Computed values

Q: What does r²SCAN give for a neutral Ti vacancy (13-fold site) in Ti6VSb2 (P-62m) (27-atom cell)?
A: The electronic DOS in a window of about ±0.4 eV centered on the Fermi energy is 0.984 states/eV per atom.

Task: estimate the r²SCAN+rVV10 result for Ir_{Si} in xifengite (Fe₅Si₃) (on 1 of 12 sublattice sites) (remark: doubtful: the cells may differ in a second way, such as a distortion that only some of them made, so their differences needn't come from the stated change).
Answer: electronic DOS in a window of about ±0.4 eV centered on the Fermi energy 0.590 states/eV per atom, DOS spin polarization near EF -49.39 %, total spin magnetic moment of the cell 41.72 μ_B and highest spin moment of any atom 2.941 μ_B

Q: What does r²SCAN+rVV10 give for Ni_{Co}× in Cu₄Ni₃Co (P4mm) (supercell of 32 atoms)?
A: The electronic DOS in a window of about ±0.4 eV centered on the Fermi energy is 0.690 states/eV per atom, the DOS spin polarization near EF is -55.31 %, the total spin magnetic moment of the cell is 13.48 μ_B and the highest spin moment of any atom is 2.017 μ_B.

Q: What does SOGGA give for SnAl₃Ir₂Cd₂ (Cm)?
A: The electronic DOS in a window of about ±0.4 eV centered on the Fermi energy is 0.340 states/eV per atom and the energy relative to the composition-weighted average of CdIrSn₂ and CdIrAl₂ in their Cmcm forms is -9.946 meV per atom.